Within r2SCAN, Nb on W's site in 2H-WSe2 in P63/mmc (2H polytype, at the measured lattice, charge -1, atom: Se with 2 W at 2.53 Å and 1 Nb at 2.56 Å, 2.6 Å from the defect) is found to have a Se Bader charge q (ground state) of -0.62 e and a change in Se Bader charge relative to the perfect crystal of -0.08 e.